Computed values

crystal; symmetry; system; theory; remark; result
wurtzite ZnO; P63mc; Ti migration by the vacancy mechanism, path: the lowest for long-range travel within one plane, on Zn's site, paired with a vacancy of Zn, charge 0; r2SCAN meta-GGA; "a rival form or path lies close; not checked against measurements"; "migration barrier at a hydrostatic volume change of -1.5% 1.341 eV; migration barrier at a hydrostatic volume change of +1.5% 1.592 eV; migration barrier at -2% biaxial strain in the (001) plane 1.142 eV; migration barrier at +2% biaxial strain in the (001) plane 1.783 eV; migration barrier at -1% strain under uniaxial stress along [100] in the most favourable orientation 1.367 eV; migration barrier at +1% strain under uniaxial stress along [100] in the most favourable orientation 1.458 eV"
beta-Ga2O3; C2/m; Ni migration by the interstitial mechanism, path: the lowest for long-range travel along one line, charge +2; r2SCAN meta-GGA; "a rival form or path lies close; the supercell may bias an open shell's anisotropy; not checked against measurements"; "migration barrier at a hydrostatic volume change of -1.5% 0.469 eV; migration barrier at a hydrostatic volume change of +1.5% 0.602 eV; migration barrier at -2% biaxial strain in the (001) plane 0.777 eV; migration barrier at +2% biaxial strain in the (001) plane 0.424 eV; migration barrier at -1% strain under uniaxial stress along [100] 0.580 eV; migration barrier at +1% strain under uniaxial stress along [100] 0.493 eV"
AlN; -; Hf hopping between interstitial positions, path: the lowest for long-range travel within one plane, charge +2; r2SCAN meta-GGA; "a rival form or path lies close; not checked against measurements"; "migration barrier at a hydrostatic volume change of -1.5% 2.569 eV; migration barrier at a hydrostatic volume change of +1.5% 2.576 eV; migration barrier at -2% biaxial strain in the (001) plane 2.729 eV; migration barrier at +2% biaxial strain in the (001) plane 2.401 eV; migration barrier at -1% strain under uniaxial stress along [100] in the most favourable orientation 2.530 eV; migration barrier at +1% strain under uniaxial stress along [100] in the most favourable orientation 2.494 eV"
ZrHfO4; Pc; Si hopping between interstitial positions, an ordered alloy, path: the lowest for long-range travel along one line, charge +4; r2SCAN meta-GGA; "a rival form or path lies close; not checked against measurements"; "migration barrier at a hydrostatic volume change of -1.5% 2.050 eV; migration barrier at a hydrostatic volume change of +1.5% 2.177 eV; migration barrier at -2% biaxial strain in the (001) plane 1.901 eV; migration barrier at +2% biaxial strain in the (001) plane 2.436 eV; migration barrier at -1% strain under uniaxial stress along [100] 2.047 eV; migration barrier at +1% strain under uniaxial stress along [100] 2.196 eV"
β-Si3N4; -; S hopping between interstitial positions, path: the lowest for long-range travel along one line, charge 0; r2SCAN meta-GGA; not checked against measurements; "migration barrier at a hydrostatic volume change of -1.5% 0.779 eV; migration barrier at a hydrostatic volume change of +1.5% 0.850 eV; migration barrier at -2% biaxial strain in the (001) plane 0.754 eV; migration barrier at +2% biaxial strain in the (001) plane 0.859 eV; migration barrier at -1% strain under uniaxial stress along [100] in the most favourable orientation 0.741 eV; migration barrier at +1% strain under uniaxial stress along [100] in the most favourable orientation 0.731 eV"
low quartz (SiO2); -; Au hopping between interstitial positions, path: the lowest for long-range travel along one line, charge -1; r2SCAN meta-GGA; "a rival form or path lies close; not checked against measurements"; "migration barrier at a hydrostatic volume change of -1.5% 0.136 eV; migration barrier at a hydrostatic volume change of +1.5% 0.174 eV; migration barrier at -2% biaxial strain in the (001) plane 0.077 eV; migration barrier at +2% biaxial strain in the (001) plane 0.221 eV; migration barrier at -1% strain under uniaxial stress along [100] in the most favourable orientation 0.123 eV; migration barrier at +1% strain under uniaxial stress along [100] in the most favourable orientation 0.152 eV"
GaAs; -; Li hopping between interstitial positions, path: the lowest for long-range travel, charge +1; r2SCAN meta-GGA; "a rival form or path lies close; this method missed its lab check"; "migration barrier at a hydrostatic volume change of -1.5% 0.536 eV; migration barrier at a hydrostatic volume change of +1.5% 0.504 eV; migration barrier at -2% biaxial strain in the (001) plane in the most favourable orientation 0.542 eV; migration barrier at +2% biaxial strain in the (001) plane in the most favourable orientation 0.493 eV; migration barrier at -1% strain under uniaxial stress along [110] in the most favourable orientation 0.517 eV; migration barrier at +1% strain under uniaxial stress along [110] in the most favourable orientation 0.506 eV"
c-In2O3; -; Mn hopping between interstitial positions, path: the lowest for long-range travel, charge +3; r2SCAN meta-GGA; "depends on the cell's size; a rival form or path lies close; the supercell may bias an open shell's anisotropy; not checked against measurements"; "migration barrier at a hydrostatic volume change of -1.5% 0.829 eV; migration barrier at a hydrostatic volume change of +1.5% 0.660 eV; migration barrier at -2% biaxial strain in the (001) plane in the most favourable orientation 1.023 eV; migration barrier at +2% biaxial strain in the (001) plane in the most favourable orientation 0.740 eV; migration barrier at -1% strain under uniaxial stress along [110] in the most favourable orientation 0.818 eV; migration barrier at +1% strain under uniaxial stress along [110] in the most favourable orientation 0.745 eV"
zinc-blende SiC; -; Li hopping between interstitial positions, path: the lowest for long-range travel, charge +1; r2SCAN meta-GGA; not checked against measurements; "migration barrier at a hydrostatic volume change of -1.5% 2.058 eV; migration barrier at a hydrostatic volume change of +1.5% 1.989 eV; migration barrier at -2% biaxial strain in the (001) plane in the most favourable orientation 2.075 eV; migration barrier at +2% biaxial strain in the (001) plane in the most favourable orientation 1.951 eV; migration barrier at -1% strain under uniaxial stress along [110] in the most favourable orientation 2.008 eV; migration barrier at +1% strain under uniaxial stress along [110] in the most favourable orientation 1.977 eV"
Si; -; vacancy-mediated Ga diffusion on the Si sublattice, path: the lowest for long-range travel, charge -1; r2SCAN meta-GGA; this method missed its lab check; "migration barrier at a hydrostatic volume change of -1.5% 1.054 eV; migration barrier at a hydrostatic volume change of +1.5% 1.309 eV; migration barrier at +2% biaxial strain in the (001) plane in the most favourable orientation 1.382 eV; migration barrier at -1% strain under uniaxial stress along [110] in the most favourable orientation 1.085 eV; migration barrier at +1% strain under uniaxial stress along [110] in the most favourable orientation 1.185 eV"
Au; Fm-3m; Au migration by the vacancy mechanism, path: a nearest-neighbour hop; DFT (PBEsol); this method missed its lab check; "migration barrier at a hydrostatic volume change of -1.5% 0.691 eV; migration barrier at a hydrostatic volume change of +1.5% 0.601 eV; migration barrier at -2% biaxial strain in the (111) plane in the most favourable orientation 0.684 eV; migration barrier at +2% biaxial strain in the (111) plane in the most favourable orientation 0.590 eV; migration barrier at -1% strain under uniaxial stress along [100] in the most favourable orientation 0.625 eV; migration barrier at +1% strain under uniaxial stress along [100] in the most favourable orientation 0.595 eV"
C54 TiSi2; -; vacancy-mediated Pt diffusion on the Ti sublattice, path: the lowest for long-range travel along one line; DFT (PBEsol); "a rival form or path lies close; not checked against measurements"; "migration barrier at a hydrostatic volume change of -1.5% 4.543 eV; migration barrier at a hydrostatic volume change of +1.5% 4.304 eV; migration barrier at -2% biaxial strain in the (001) plane 4.618 eV; migration barrier at +2% biaxial strain in the (001) plane 4.138 eV; migration barrier at -1% strain under uniaxial stress along [100] 4.479 eV; migration barrier at +1% strain under uniaxial stress along [100] 4.354 eV"
InP; -; Ge hopping between interstitial positions, path: the lowest for long-range travel, charge +2; r2SCAN meta-GGA; this method missed its lab check; "migration barrier at a hydrostatic volume change of -1.5% 1.315 eV; migration barrier at a hydrostatic volume change of +1.5% 1.272 eV; migration barrier at -2% biaxial strain in the (001) plane in the most favourable orientation 1.304 eV; migration barrier at +2% biaxial strain in the (001) plane in the most favourable orientation 1.253 eV; migration barrier at -1% strain under uniaxial stress along [110] in the most favourable orientation 1.275 eV; migration barrier at +1% strain under uniaxial stress along [110] in the most favourable orientation 1.262 eV"
alpha-Ti; P6_3/mmc; Ti vacancy (V_Ti) diffusion, path: a nearest-neighbour hop in the basal plane; DFT (PBEsol); this method missed its lab check; "migration barrier at a hydrostatic volume change of -1.5% 0.496 eV; migration barrier at a hydrostatic volume change of +1.5% 0.536 eV; migration barrier at -2% biaxial strain in the (001) plane 0.461 eV; migration barrier at +2% biaxial strain in the (001) plane 0.519 eV; migration barrier at -1% strain under uniaxial stress along [100] in the most favourable orientation 0.438 eV; migration barrier at +1% strain under uniaxial stress along [100] in the most favourable orientation 0.460 eV"
alpha-Al2O3; R-3c; Cu migration by the interstitial mechanism, path: the lowest for long-range travel, charge +2; r2SCAN meta-GGA; "the supercell may bias an open shell's anisotropy; not checked against measurements"; "migration barrier at a hydrostatic volume change of -1.5% 2.222 eV; migration barrier at a hydrostatic volume change of +1.5% 1.998 eV; migration barrier at -2% biaxial strain in the (001) plane 2.170 eV; migration barrier at +2% biaxial strain in the (001) plane 2.013 eV; migration barrier at -1% strain under uniaxial stress along [100] in the most favourable orientation 2.128 eV; migration barrier at +1% strain under uniaxial stress along [100] in the most favourable orientation 2.092 eV"
Cu; -; C hopping between interstitial positions, path: the lowest for long-range travel; DFT (PBEsol); this method missed its lab check; "migration barrier at a hydrostatic volume change of -1.5% 1.201 eV; migration barrier at a hydrostatic volume change of +1.5% 1.144 eV; migration barrier at -2% biaxial strain in the (111) plane in the most favourable orientation 1.000 eV; migration barrier at +2% biaxial strain in the (111) plane in the most favourable orientation 0.960 eV; migration barrier at -1% strain under uniaxial stress along [100] in the most favourable orientation 1.113 eV; migration barrier at +1% strain under uniaxial stress along [100] in the most favourable orientation 1.139 eV"
GaN; -; Cr hopping between interstitial positions, path: the lowest for long-range travel within one plane, charge +3; r2SCAN meta-GGA; "the supercell may bias an open shell's anisotropy; a doubtful electronic state; not checked against measurements"; "migration barrier at a hydrostatic volume change of -1.5% 2.339 eV; migration barrier at a hydrostatic volume change of +1.5% 2.117 eV; migration barrier at -2% biaxial strain in the (001) plane 2.299 eV; migration barrier at +2% biaxial strain in the (001) plane 2.107 eV; migration barrier at -1% strain under uniaxial stress along [100] in the most favourable orientation 2.203 eV; migration barrier at +1% strain under uniaxial stress along [100] in the most favourable orientation 2.174 eV"
zinc-blende SiGe; -; C hopping between interstitial positions, an ordered alloy, path: the lowest for long-range travel, charge 0; r2SCAN meta-GGA; not checked against measurements; "migration barrier at a hydrostatic volume change of -1.5% 0.871 eV; migration barrier at a hydrostatic volume change of +1.5% 0.918 eV; migration barrier at -2% biaxial strain in the (001) plane in the most favourable orientation 1.005 eV; migration barrier at +2% biaxial strain in the (001) plane in the most favourable orientation 0.931 eV; migration barrier at -1% strain under uniaxial stress along [110] in the most favourable orientation 0.930 eV; migration barrier at +1% strain under uniaxial stress along [110] in the most favourable orientation 0.878 eV"
BN; F-43m; H hopping between interstitial positions, path: the lowest for long-range travel, charge +1; r2SCAN meta-GGA; not checked against measurements; "migration barrier at a hydrostatic volume change of -1.5% 0.320 eV; migration barrier at a hydrostatic volume change of +1.5% 0.441 eV; migration barrier at -2% biaxial strain in the (001) plane in the most favourable orientation 0.249 eV; migration barrier at +2% biaxial strain in the (001) plane in the most favourable orientation 0.508 eV; migration barrier at -1% strain under uniaxial stress along [110] in the most favourable orientation 0.372 eV; migration barrier at +1% strain under uniaxial stress along [110] in the most favourable orientation 0.479 eV"
Ge; -; Ar hopping between interstitial positions, path: the lowest for long-range travel, charge 0; r2SCAN meta-GGA; this method missed its lab check; "migration barrier at a hydrostatic volume change of -1.5% 1.292 eV; migration barrier at a hydrostatic volume change of +1.5% 1.255 eV; migration barrier at -2% biaxial strain in the (001) plane in the most favourable orientation 1.296 eV; migration barrier at +2% biaxial strain in the (001) plane in the most favourable orientation 1.232 eV; migration barrier at -1% strain under uniaxial stress along [110] in the most favourable orientation 1.213 eV; migration barrier at +1% strain under uniaxial stress along [110] in the most favourable orientation 1.198 eV"
W; Im-3m; H migration by the interstitial mechanism, path: the lowest for long-range travel; DFT (PBEsol); this method missed its lab check; "migration barrier at a hydrostatic volume change of -1.5% 0.210 eV; migration barrier at a hydrostatic volume change of +1.5% 0.203 eV; migration barrier at -2% biaxial strain in the (110) plane in the most favourable orientation 0.190 eV; migration barrier at +2% biaxial strain in the (110) plane in the most favourable orientation 0.118 eV; migration barrier at -1% strain under uniaxial stress along [100] in the most favourable orientation 0.194 eV; migration barrier at +1% strain under uniaxial stress along [100] in the most favourable orientation 0.175 eV"
Rh; -; N hopping between interstitial positions, path: the lowest for long-range travel; DFT (PBEsol); "a rival form or path lies close; this method missed its lab check"; "migration barrier at a hydrostatic volume change of -1.5% 1.483 eV; migration barrier at a hydrostatic volume change of +1.5% 1.339 eV; migration barrier at -2% biaxial strain in the (111) plane in the most favourable orientation 1.407 eV; migration barrier at +2% biaxial strain in the (111) plane in the most favourable orientation 1.030 eV; migration barrier at -1% strain under uniaxial stress along [100] in the most favourable orientation 1.416 eV; migration barrier at +1% strain under uniaxial stress along [100] in the most favourable orientation 1.380 eV"
rutile GeO2; -; C hopping between interstitial positions, path: the lowest for long-range travel, charge +2; r2SCAN meta-GGA; not checked against measurements; "migration barrier at a hydrostatic volume change of -1.5% 3.184 eV; migration barrier at a hydrostatic volume change of +1.5% 3.128 eV; migration barrier at -2% biaxial strain in the (001) plane 3.086 eV; migration barrier at +2% biaxial strain in the (001) plane 3.135 eV; migration barrier at -1% strain under uniaxial stress along [100] in the most favourable orientation 3.204 eV; migration barrier at +1% strain under uniaxial stress along [100] in the most favourable orientation 3.211 eV"
GaP; -; B hopping between interstitial positions, path: the lowest for long-range travel, charge +1; r2SCAN meta-GGA; "a rival form or path lies close; not checked against measurements"; "migration barrier at a hydrostatic volume change of -1.5% 0.842 eV; migration barrier at a hydrostatic volume change of +1.5% 0.918 eV; migration barrier at -2% biaxial strain in the (001) plane in the most favourable orientation 1.054 eV; migration barrier at +2% biaxial strain in the (001) plane in the most favourable orientation 1.060 eV; migration barrier at -1% strain under uniaxial stress along [110] in the most favourable orientation 0.938 eV; migration barrier at +1% strain under uniaxial stress along [110] in the most favourable orientation 0.927 eV"
MgO; Fm-3m; Na migration by the interstitial mechanism, path: the lowest for long-range travel, charge +1; r2SCAN meta-GGA; "a rival form or path lies close; not checked against measurements"; "migration barrier at a hydrostatic volume change of -1.5% 0.370 eV; migration barrier at a hydrostatic volume change of +1.5% 0.307 eV; migration barrier at -2% biaxial strain in the (001) plane in the most favourable orientation 0.247 eV; migration barrier at -1% strain under uniaxial stress along [110] in the most favourable orientation 0.295 eV; migration barrier at +1% strain under uniaxial stress along [110] in the most favourable orientation 0.183 eV"
diamond (C); -; O hopping between interstitial positions, path: the lowest for long-range travel, charge 0; r2SCAN meta-GGA; this method missed its lab check; "migration barrier at a hydrostatic volume change of -1.5% 3.040 eV; migration barrier at a hydrostatic volume change of +1.5% 3.040 eV; migration barrier at -2% biaxial strain in the (001) plane in the most favourable orientation 2.225 eV; migration barrier at +2% biaxial strain in the (001) plane in the most favourable orientation 2.659 eV; migration barrier at -1% strain under uniaxial stress along [110] in the most favourable orientation 3.032 eV; migration barrier at +1% strain under uniaxial stress along [110] in the most favourable orientation 3.154 eV"
Ru; -; vacancy-mediated Al diffusion on the Ru sublattice, path: the lowest for long-range travel; DFT (PBEsol); "a rival form or path lies close; this method missed its lab check"; "migration barrier at a hydrostatic volume change of -1.5% 2.248 eV; migration barrier at a hydrostatic volume change of +1.5% 2.146 eV; migration barrier at -2% biaxial strain in the (001) plane 2.324 eV; migration barrier at +2% biaxial strain in the (001) plane 2.011 eV; migration barrier at -1% strain under uniaxial stress along [100] in the most favourable orientation 2.168 eV; migration barrier at +1% strain under uniaxial stress along [100] in the most favourable orientation 2.127 eV"
cubic Y2O3; -; Si hopping between interstitial positions, path: the lowest for long-range travel, charge +4; r2SCAN meta-GGA; not checked against measurements; "migration barrier at a hydrostatic volume change of -1.5% 2.912 eV; migration barrier at a hydrostatic volume change of +1.5% 3.040 eV; migration barrier at -2% biaxial strain in the (001) plane in the most favourable orientation 2.815 eV; migration barrier at +2% biaxial strain in the (001) plane in the most favourable orientation 2.910 eV; migration barrier at -1% strain under uniaxial stress along [110] in the most favourable orientation 2.907 eV; migration barrier at +1% strain under uniaxial stress along [110] in the most favourable orientation 2.941 eV"
TiN; -; vacancy-mediated Au diffusion on the Ti sublattice, path: the lowest for long-range travel; DFT (PBEsol); not checked against measurements; "migration barrier at a hydrostatic volume change of -1.5% 4.242 eV; migration barrier at a hydrostatic volume change of +1.5% 3.974 eV; migration barrier at -2% biaxial strain in the (001) plane in the most favourable orientation 4.257 eV; migration barrier at +2% biaxial strain in the (001) plane in the most favourable orientation 3.680 eV; migration barrier at -1% strain under uniaxial stress along [100] in the most favourable orientation 4.131 eV; migration barrier at +1% strain under uniaxial stress along [100] in the most favourable orientation 4.026 eV"
m-ZrO2; -; C hopping between interstitial positions, path: the lowest for long-range travel along one line, charge +4; r2SCAN meta-GGA; "a rival form or path lies close; not checked against measurements"; "migration barrier at a hydrostatic volume change of -1.5% 0.493 eV; migration barrier at a hydrostatic volume change of +1.5% 0.961 eV; migration barrier at -2% biaxial strain in the (001) plane 1.072 eV; migration barrier at +2% biaxial strain in the (001) plane 0.584 eV; migration barrier at -1% strain under uniaxial stress along [100] 0.532 eV; migration barrier at +1% strain under uniaxial stress along [100] 0.985 eV"
ZnGaInO4; P2/m; Ag hopping between interstitial positions, with its cations ordered, path: the lowest for long-range travel along one line, charge +1; r2SCAN meta-GGA; "a rival form or path lies close; not checked against measurements"; "migration barrier at a hydrostatic volume change of -1.5% 0.318 eV; migration barrier at +2% biaxial strain in the (001) plane 0.123 eV; migration barrier at -1% strain under uniaxial stress along [100] 0.480 eV"
Mo; -; vacancy-mediated Ta diffusion on the Mo sublattice, path: the lowest for long-range travel; DFT (PBEsol); "a rival form or path lies close; this method missed its lab check"; "migration barrier at a hydrostatic volume change of -1.5% 1.341 eV; migration barrier at a hydrostatic volume change of +1.5% 1.341 eV; migration barrier at -2% biaxial strain in the (110) plane in the most favourable orientation 1.208 eV; migration barrier at +2% biaxial strain in the (110) plane in the most favourable orientation 1.221 eV; migration barrier at -1% strain under uniaxial stress along [100] in the most favourable orientation 1.333 eV; migration barrier at +1% strain under uniaxial stress along [100] in the most favourable orientation 1.336 eV"